Computed values

In5N2As3 (space group Cm), carbon incorporated on the nitrogen sublattice (CN), 1 in 6 by HISS => near-Fermi-level density of states (DOS, window half-width ≈ 0.4 eV) 0.116 states/eV per atom
MnFe3 (space group P63/mmc) by DFT (PBEsol) (remark: doubtful) => E_f -0.07 eV/atom
Sc4Ge2N (space group I4/mmm), sulfur incorporated on the nitrogen sublattice (SN), 1 in 5 by optB88-vdW => near-Fermi-level density of states (DOS, window half-width ≈ 0.4 eV) 0.665 states/eV per atom
Ti2Pt9Pd (space group P4/mmm), cobalt incorporated on the platinum sublattice (CoPt) (site 3 of 4), 1 in 18 by DFT (LDA) (remark: doubtful) => total magnetic moment per cell 1.411 μ_B
ScAlN2 (space group P4/nmm) by DFT (LDA) => calculated lowest direct bandgap 0.157 eV
Sc8As3Se4 (space group C2/m) by DFT (r2SCAN) => near-Fermi-level density of states (DOS, window half-width ≈ 0.4 eV) 0.468 states/eV per atom
Ti3Ta3Ge4 (space group C2), neutral Ti vacancy (site 1 of 2), 30-atom cell, from the pure elements by DFT (PBEsol) => E_f 3.12 eV
BaZn (space group P63/mmc), (11-20) surface, 11.5 Å film by AM05 (remark: doubtful: it includes the strain energy of another functional's geometry) => surface energy γ 0.72 J/m²
D022 TiAl3, antimony incorporated on the titanium sublattice (SbTi), 20% Sb by hybrid DFT (HSE06) => near-Fermi-level density of states (DOS, window half-width ≈ 0.4 eV) 0.299 states/eV per atom
SrAl2Te4(1 0 0) (space group I422), 12.3 Å film by hybrid DFT (HSE06) => EA 3.49 eV
SrMnGe(1 0 0) (space group P4/nmm), 7.9 Å film by DFT (PBEsol) => mean NN distance 2.616 angstrom, geometric slab thickness excluding atomic radii 6.291 angstrom, minimum nearest-neighbour distance 2.335 angstrom
Ta5NbN3 (space group R3), Ti substituting for Ta (site 3 of 3), 1 in 20 by HSE03 => near-Fermi-level density of states (DOS, window half-width ≈ 0.4 eV) 0.359 states/eV per atom
HMnCl3 (space group P-1), sheet, 2 layers by PBEsol+DMFT (remark: not the ground state) => calculated electronic band gap 5.37 eV
Ti6Pb2O (space group P-3m1) by DFT (LDA) (remark: doubtful: it includes the strain energy of another functional's geometry) => E_f -0.83 eV/atom
Hg3Se2Te (space group Pmm2), aluminum incorporated on the mercury sublattice (AlHg) (site 4 of 4), 1 in 12 by PBEsol+D3(BJ) (remark: doubtful) => substitutional energy -0.89 eV
Sb6S4Se2Te3, neutral antimony-on-sulfur antisite (SbS) (site 3 of 4) in a sheet, 30-atom cell, from the pure elements by GAM (remark: doubtful: it includes the strain energy of another functional's geometry) => E_f 0.99 eV
CsVS2(1 0 0) (space group C2/c), 10.2 Å film by DFT (PBEsol) => net magnetic moment μ 0.12 μ_B/atom
Cd3Hg2Se2Te3 (space group Cm) by DFT (PBEsol) => incompressibility 45 GPa
Y2Au2Si3 (space group P21/m), neutral silicon monovacancy (VSi) (6-fold site), 28-atom cell, from the pure elements by DFT (r2SCAN) => E_f 0.77 eV
In2AlAs3(10-10) (space group P-3m1), 10.2 Å film by DFT (PBEsol) => work function 4.38 eV
stannite-type Cu2CdGeTe4, molybdenum incorporated on the cadmium sublattice (MoCd), 1 in 5 by vdW-DF2 (remark: doubtful: the moment doesn't fit the electron count, so bands are partly filled on this k-mesh) => total magnetic moment per cell 1.495 μ_B, highest spin moment of any atom 0.901 μ_B
Ni2CuIn(1 0 0) (space group I4/mmm), 7.7 Å film by LDA (VWN) (remark: doubtful: it includes the strain energy of another functional's geometry) => surface energy γ 1.92 J/m²
Ba2IrPdIn4 (space group Amm2) by DFT (r2SCAN) => mean atomic volume 26.7 Å³ per atom
K4TlInCl6 (space group C2/m) by hybrid DFT (HSE06) => mean atomic volume 32.7 Å³ per atom
Ag2Al7 (space group P-31m) by EAM (force field) => C44 25.19 GPa, Hill-averaged Poisson ratio 0.367, polycrystalline longitudinal elastic wave velocity v_l 5.409 km/s, polycrystalline transverse sound velocity 2.477 km/s, elastic Debye temperature θ_D 325.4 K
ZrTa5Mo6(0 0 1) (space group Immm), 6.8 Å film by hybrid DFT (HSE06) => calculated electronic band gap 0.00 eV
WCo2Ni, (100) slab, about 9 Å thick ({110} on the underlying tetragonal axes) by DFT (LDA) => near-Fermi-level density of states (DOS, window half-width ≈ 0.2 eV) 1.417 states/eV per atom
AgNCS (space group P21/m) by DFT (r2SCAN) => conduction-band effective mass 0.60 m_e
CaMgSbI (space group R-3m) by HSE06+D3 => calculated electronic band gap 2.07 eV
Pb3TeSeBr2 (space group P-1) by DFT (LDA) (remark: doubtful: it includes the strain energy of another functional's geometry) => mixing enthalpy with respect to C2/m Pb3Te2Br2 and C2/m Pb3Se2Br2 8.117 meV/atom
SrAg2Te2 (space group C2/c), (010) surface, 8.8 Å film by hybrid DFT (HSE06) => calculated electronic band gap 1.88 eV
MgScPdNi (space group F-43m), neutral palladium-on-nickel antisite (PdNi), 32-atom cell, from the pure elements by hybrid DFT (HSE06) (remark: doubtful: it includes the strain energy of another functional's geometry) => E_f -1.26 eV